Calculated properties

formula, space group, system, method, remark, result
NbV2Ga2, C2/m, "neutral V vacancy, 30-atom cell", DFT-r2SCAN, -, density of states within about 0.4 eV of the Fermi level 0.650 states/eV per atom
MoMnGaC, "P-3m1, No. 164", -, DFT-HSE06, -, net magnetic moment 0.72 μB per atom
skutterudite RhP3, -, "neutral P(Rh), supercell of 32 atoms", DFT-PBEsol, -, density of states within about 0.4 eV of the Fermi level 0.183 states/eV per atom
BaRh2GaAs, "I4mm, No. 107", -, MS0, -, density of states within about 0.4 eV of the Fermi level 0.289 states/eV per atom
SrRuIrSi2(100) slab, "I-4m2, No. 119", slab thickness = 8.3 Å, DFT-PBEsol, -, surface energy 1.96 J/m²
AlB2P2As(100) slab, "C2, No. 5", slab thickness = 5.1 Å, DFT-r2SCAN, -, surface energy 1.32 J/m²
Mg3Ir2PdIn3(10-10) slab, "P-62m, No. 189", slab thickness = 19.9 Å, r²SCAN-L, -, density of states within about 0.2 eV of the Fermi level 0.408 states/eV per atom
V2WSi2(100) slab, "P4/mbm, No. 127", slab thickness = 16.1 Å, DFT-PBEsol, -, work function 4.70 eV
PdNiIn2, Fm-3m, "neutral Ni vacancy, 32-atom cell, from the pure elements", MACE-MPA-0 (machine-learned potential), -, formation energy -0.13 eV
CoGaGe, "Pnma, No. 62", "Ir(Co), 1/8 substitution", DFT-r2SCAN, -, substitution energy -0.24 eV
chalcopyrite AgGaTe2, -, "W(Ag), 1/8 substitution", DFT-r2SCAN, -, computed gap between filled and empty levels 0.000 eV
ordered Sc0.625Al0.375N, "P4mm, No. 99", -, r²SCAN+SOC, -, computed widest gap near the Fermi level 0.620 eV; computed gap between filled and empty levels 0.620 eV
Zr6NiSi5, "Amm2, No. 38", middle pair, HISS, doubtful: it includes the strain energy of another functional's geometry, interaction energy of the pair (negative for attraction) 0.742 eV
CoCuSn2, P-3m1, "(10-10) surface, 10.3 Å film", DFT-PBEsol, -, density of states within about 0.2 eV of the Fermi level 0.734 states/eV per atom
Ba2CdS3, Pnma, "P substituting for S (site 1 of 3), 1 in 24", DFT-r2SCAN, -, net spin moment of the cell 1 μB; largest spin moment on one atom 0.517 μB
VNiGa, P-6m2, "Pb substituting for Ga, 1 in 12", vdW-DF-C09, -, density of states within about 0.4 eV of the Fermi level 1.025 states/eV per atom